DFT results

* P63/mmc Mg(0001) grown on Fm-3m ZrO2(111): r2SCAN+rVV10 shortest distance across the interface 2.11 angstrom, interfacial dipole 0.258 eV
* P-3m1 La2O2Se(0001)/Fm-3m MgO(100) heterointerface: r2SCAN+rVV10 with HSE06 band edges valence-band offset (La2O2Se minus MgO) 1.44 eV, conduction-band offset (La2O2Se minus MgO) -1.99 eV
* Fd-3m ZnAl2O4(100)/Fd-3m Si(100) heterointerface, lattice match 2: r2SCAN+rVV10 with HSE06 band edges valence-band offset (ZnAl2O4 minus Si) -3.50 eV, conduction-band offset (ZnAl2O4 minus Si) 1.43 eV
* junction between Si and SiGe (Ge fraction 0.875) on a (001) Si substrate: HSE06+SOC conduction-band offset (Si0.125Ge0.875 minus Si) 0.329 eV, valence-band offset (Si minus Si0.125Ge0.875) -0.918 eV, calculated Eg(Si) 1.12 eV, calculated Eg(Si0.125Ge0.875) 0.534 eV
* SnSe2 on BiITe: r2SCAN+rVV10 with HSE06 band edges conduction-band offset (SnSe2 minus BiITe) -0.359 eV
* Nb5Sn (Cmmm, #65): r2SCAN rigidity modulus 54 GPa, modulus of elasticity in tension 147 GPa
* I4/mcm RbN3(100)/P-3m1 CaZn2P2(10-11) heterointerface: r2SCAN+rVV10 with HSE06 band edges valence-band offset (RbN3 minus CaZn2P2) -3.48 eV, conduction-band offset (RbN3 minus CaZn2P2) 0.580 eV
* Fm-3m Ag(100) grown on Pm-3m KZnF3(100), lattice match 3: r2SCAN+rVV10 shortest distance across the interface 2.61 angstrom, interfacial dipole -0.207 eV
* AlP/MgS on AlP0.875Sb0.125(110): HSE06+SOC valence-band offset (AlP minus MgS) 1.87 eV, calculated Eg(AlP) 2.16 eV, calculated Eg(MgS) 4.53 eV
* Ag(111) on TaN(001) (rock salt structure): r2SCAN+rVV10 Young–Dupré contact angle 57.9 °, metal–substrate distance 2.64 angstrom
* BaHg6Na (P-6m2, #187): r2SCAN net spin moment 0.00 μB/atom
* I41/a CaWO4(001) on R-3m BaGeF6(10-10): r2SCAN+rVV10 with HSE06 band edges valence-band offset (CaWO4 minus BaGeF6) 2.48 eV, conduction-band offset (CaWO4 minus BaGeF6) -0.498 eV
* orthorhombic perovskite GaGdO3: PBE0 formation energy -2.79 eV/atom
* I4/mmm NbPd3(112) on Cmce KO(111): r2SCAN+rVV10 (remark: this method failed a lab check: work of separation) work per unit area to separate the interface into two free surfaces 0.549 J/m^2
* I41/amd Sn(110) grown on Fm-3m DyH2(111): r2SCAN+rVV10 work per unit area to separate the interface into two free surfaces 1.41 J/m^2, shortest distance across the interface 2.85 angstrom, contact potential difference Φ(Sn) − Φ(DyH2) 1.61 eV
* P212121 KAs(010) grown on R-3m Sb2Te3(0001): r2SCAN+rVV10 work per unit area to separate the interface into two free surfaces 0.275 J/m^2, shortest distance across the interface 3.31 angstrom, interfacial dipole -2.02 eV
* Pnma MoO3(100)/P-3m1 HfS2(0001) heterointerface: r2SCAN+rVV10 with HSE06 band edges valence-band offset (MoO3 minus HfS2) -2.31 eV, conduction-band offset (MoO3 minus HfS2) -0.956 eV
* SrFI on BiOBr: r2SCAN+rVV10 with HSE06 band edges (remark: this method failed a lab check: barrier for holes) valence-band offset (BiOBr minus SrFI) -0.731 eV
* F-43m CdSe(100)/Pa-3 RuSe2(100) heterointerface: r2SCAN+rVV10 with HSE06 band edges valence-band offset (CdSe minus RuSe2) -0.678 eV, conduction-band offset (CdSe minus RuSe2) -0.514 eV
* Cmcm InBr(010) grown on P3221 SiO2(01-11), lattice match 3: r2SCAN+rVV10 shortest distance across the interface 2.15 angstrom
* P-3m1 BaMg2Bi2(0001) on Fd-3m Si(111): r2SCAN+rVV10 with HSE06 band edges valence-band offset (BaMg2Bi2 minus Si) 0.0900 eV, conduction-band offset (BaMg2Bi2 minus Si) -0.455 eV
* Cmcm Sr3Sn2O7(100) grown on C2/m Ga2O3(100): r2SCAN+rVV10 work per unit area to separate the interface into two free surfaces 0.862 J/m^2, shortest distance across the interface 1.96 angstrom, interfacial dipole -1.95 eV
* Fddd TiGe2(010) grown on R-3m Bi(0001): r2SCAN+rVV10 work per unit area to separate the interface into two free surfaces 0.870 J/m^2, shortest distance across the interface 2.88 angstrom, contact potential difference Φ(TiGe2) − Φ(Bi) 0.488 eV
* I-42d ZnGeAs2(100) on P4mm BaTiO3(100), fit 2: r2SCAN+rVV10 work per unit area to separate the interface into two free surfaces 1.22 J/m^2, shortest distance across the interface 1.78 angstrom, interfacial dipole -0.0914 eV
* junction between GaAs and In0.25Al0.75As0.25P0.75 on a (001) In0.25Al0.75As0.25P0.75 substrate: HSE06+SOC conduction-band offset (In0.25Al0.75As0.25P0.75 minus GaAs) -0.0368 eV, valence-band offset (GaAs minus In0.25Al0.75As0.25P0.75) 0.746 eV, calculated Eg(GaAs) 1.34 eV, calculated Eg(In0.25Al0.75As0.25P0.75) 2.05 eV
* Sc on In2AsP(110): r2SCAN interfacial energy -3.84 J/m^2
* junction between AlGaAs (Al fraction 0.9375) and GaAs on a (001) GaAs substrate: HSE06+SOC conduction-band offset (GaAs minus Al0.9375Ga0.0625As) -0.117 eV, valence-band offset (Al0.9375Ga0.0625As minus GaAs) -0.547 eV, calculated Eg(Al0.9375Ga0.0625As) 1.97 eV, calculated Eg(GaAs) 1.30 eV
* FeSc2Si2 (C2/m, #12): r2SCAN rigidity modulus 79 GPa, modulus of elasticity in tension 191 GPa
* Au3Cr deposited on HfO2: r2SCAN (remark: a learned potential made the glass; this method failed a lab check: effective work function on HfO₂) effective work function 4.38 eV
* Fm-3m PaAs(100) grown on P4/nmm PaAs2(001): r2SCAN+rVV10 work per unit area to separate the interface into two free surfaces 2.08 J/m^2, shortest distance across the interface 2.81 angstrom, contact potential difference Φ(PaAs) − Φ(PaAs2) -1.23 eV
* Im-3m Ta(110) grown on Pnna BiTaO4(010): r2SCAN+rVV10 shortest distance across the interface 1.93 angstrom, interfacial dipole 2.17 eV
* F-43m ErNiSb(110) grown on I-42d CuGaSe2(110): r2SCAN+rVV10 work per unit area to separate the interface into two free surfaces 1.36 J/m^2, shortest distance across the interface 2.27 angstrom, interfacial dipole -1.08 eV